First-principles data

CaSc$_{2}$O$_{4}$ [Fd$\bar{3}$m]; PET-MAD-S 1.6 (machine-learned potential); incompressibility 137 GPa
VW$_{3}$ [P4/mmm]; MACE-MPA-0 (machine-learned potential); incompressibility 340 GPa
Sc4CSeS2 [P2/m]; PET-MAD-S 1.6 (machine-learned potential); incompressibility 97 GPa
GaSb$_{3}$As$_{4}$ [P$\bar{3}$m1]; PBEsol; incompressibility 68 GPa
Y$_{2}$Ni$_{2}$Te [P$\bar{6}$m2]; HSE06; incompressibility 80 GPa
Zn$_{4}$SSe$_{2}$Te [Amm2]; Stillinger-Weber (force field); incompressibility 80 GPa
YLuH$_{4}$S$_{4}$Cl$_{2}$ [Pm]; PET-MAD-S 1.6 (machine-learned potential); incompressibility 22 GPa
V$_{6}$CO$_{2}$ [P$\bar{3}$1m]; PBEsol; incompressibility 257 GPa